Computed values

siloxane-terminated α-quartz SiO2(0001), bare, etch step (*O)3SiF + HCl(g) → (*O)2SiClF + *OH (HCl breaking the Si-O back bond; once the site has reacted with 1 HF), 1.44 nm² surface cell / rev-vdW-DF2//r2SCAN+rVV10 (remark: not checked against measurements) / initial-state adsorption energy E_ad (negative for binding): -0.23 eV / E_rxn (product minus isolated reactants): 0.73 eV / net energy change from non-interacting reactants to product at the preferred site among those tested: 0.16 eV